First-principles data

an isolated pair of neutral As and Pd atoms, lowest electronic state found, spin-unrestricted by scalar-relativistic r2SCAN -> expectation value of S² at a separation of 1.3 Å 3.76, expectation value of S² at a separation of 1.4 Å 3.76, expectation value of S² at a separation of 1.5 Å 3.76, expectation value of S² at a separation of 1.6 Å 0.76, expectation value of S² at a separation of 1.8 Å 0.76, expectation value of S² at a separation of 2 Å 3.76